First-principles data

Formula, Space group, Theory, E_f [eV per atom]
tetragonal MnZn3O4, "I-42m, tetragonal", r2SCAN+U, -1.75